First-principles data

Task: estimate the G0W0@ωB97X-D3(BJ)//ωB97X-D3(BJ) result for gaseous GaMe2(OSiH3) (name: dimethyl(siloxo)gallium).
Answer: EB of occupied level 1 (numbered from the HOMO, degenerate levels grouped) 10.2 eV

Task: estimate the G0W0@ωB97X-D3(BJ)//ωB97X-D3(BJ) result for gaseous SbH2(NEtMe) (name: (ethylmethylamido)dihydridoantimony).
Answer: EB of occupied level 1 (numbered from the HOMO, degenerate levels grouped) 8.4 eV

Q: What does G0W0@ωB97X-D3(BJ)//ωB97X-D3(BJ) give for gaseous La(OAc)3 (name: tris(acetato)lanthanum) (remark: not checked against measurements)?
A: The EB of occupied level 1 (numbered from the HOMO, degenerate levels grouped) is 10.7 eV, the EB of occupied level 2 (numbered from the HOMO, degenerate levels grouped) is 11.1 eV, the EB of occupied level 3 (numbered from the HOMO, degenerate levels grouped) is 11.4 eV, the EB of occupied level 4 (numbered from the HOMO, degenerate levels grouped) is 13.8 eV, the EB of occupied level 5 (numbered from the HOMO, degenerate levels grouped) is 14.5 eV and the EB of occupied level 6 (numbered from the HOMO, degenerate levels grouped) is 15.9 eV.

Q: What does G0W0@ωB97X-D3(BJ)//ωB97X-D3(BJ) give for gaseous LaCl3(AsH3) (name: (arsine)trichlorolanthanum) (remark: not checked against measurements)?
A: The EB of occupied level 1 (numbered from the HOMO, degenerate levels grouped) is 11.0 eV, the EB of occupied level 2 (numbered from the HOMO, degenerate levels grouped) is 11.0 eV, the EB of occupied level 3 (numbered from the HOMO, degenerate levels grouped) is 11.4 eV, the EB of occupied level 4 (numbered from the HOMO, degenerate levels grouped) is 11.8 eV, the EB of occupied level 5 (numbered from the HOMO, degenerate levels grouped) is 12.0 eV and the EB of occupied level 6 (numbered from the HOMO, degenerate levels grouped) is 14.5 eV.